Simulation summary

compound; case; theory; remark; effective density of states (300 K) [×10¹⁹ per cm³]; modeled Seebeck coefficient at a carrier concentration of 1 × 10¹⁸ cm⁻³ and 300 K [μV K⁻¹]; modeled (S²σ)_max at 300 K [μW/(cm K²)]; optical dielectric constant; total dielectric constant (electronic + ionic); ħω_max [meV]
monoclinic wolframite ScNbO₄; conduction electrons; PBEsol on HSE06 bands; "Along at least one direction, the mobility isn't converged; The power factor isn't converged with the carriers' mesh of wavevectors"; 7.9; -550; 7.0; 4.70; 26.4; 108